Simulation summary

[GFN1-xTB (tight binding)] Nb-Mn compound Nb8Mn in I4/mmm, tetragonal (remark: without LO-TO splitting): top zone-centre optical mode = 202 cm⁻¹
[DFT-r2SCAN] Sr-Pt-In-Ga compound Sr2PtIn3Ga4 in P-4m2, tetragonal (remark: doubtful): density of states within about 0.2 eV of the Fermi energy = 0.304 states/eV per atom